First-principles data

pristine surface of amorphous InGaZnO₄, surface In atom (bonded to 5 O; 3.6 Å below the adsorbate-free surface's top heavy atom) beside reacted (3-dimethylaminopropyl)dimethylindium (split into C6H15InN (on O) and CH3 (on In)), at a coverage of 0.86/nm² | r2SCAN+rVV10 (remark: one small patch, and a learned potential made the glass; other products may be lower) | shortest bond length In-O 2.09 Å | longest bond length In-O 2.38 Å